DFT results

r2SCAN+rVV10 with HSE06 band edges predicts that a tin-on-protactinium antisite in K$_{3}$PaSn$_{2}$S$_{6}$ (potassium protactinium tin sulfide) [C2/m] (under the most favorable growth conditions for the defect) has a formation energy with the Fermi level at midgap of 0.59 eV.